DFT results

Within DFT (r2SCAN), the [1-100](11-23) symmetric tilt GB (tilt axis, then GB plane) in hcp Ru (remark: this method missed its lab check) is found to have a grain boundary energy of 1.886 J/m² and an excess volume per area of 0.29 Å. F on O's site next to a vacancy of O in HfZrO4 (Pc) (polar orthorhombic phase, Hf and Zr in alternate (001) planes, charge 0, spin 1/2, on the O site with 2 Hf and 1 Zr at a mean 2.11 Å and the O site with 2 Hf and 2 Zr at a mean 2.19 Å, about C1 symmetry, nucleus: Zr with 7 O at 2.03 to 2.30 Å, 3.56 Å from the atom with the most spin) was studied in hybrid DFT (HSE06) (remark: hardly checked against measurements for such a metal; the orbital term is left out, and may be large; the isotropic part lacks core polarization), where its axial ⁹¹Zr hyperfine coupling b (A∥ = a + 2b) equals -0.51 MHz. Within rev-vdW-DF2, BF* on Mo(111) is found to have a net Bader charge on the adsorbate of -0.65 e, a work function change on adsorption (one adsorbate per 1.2 nm²) of 0.12 eV and a highest harmonic wavenumber of the adsorbate of 1147 cm-1. Within binary-encounter-Bethe (BEB) theory on Hartree-Fock orbitals with an ωB97M-V threshold, gaseous SnCl3(StBu) (name: (tert-butanethiolato)trichlorotin) (remark: not checked against measurements) is found to have a total electron-impact ionization cross section at 10 eV of 0.0814 Å², a total electron-impact ionization cross section at 12 eV of 0.494 Å², a total electron-impact ionization cross section at 15 eV of 2.75 Å², a total electron-impact ionization cross section at 20 eV of 8.73 Å², a total electron-impact ionization cross section at 30 eV of 17.2 Å² and a total electron-impact ionization cross section at 50 eV of 24.1 Å².